According to HSE06, CdB5O7F3 [Cmc21] has a computed smallest direct gap of 6.59 eV and a computed band gap with SOC of 6.59 eV.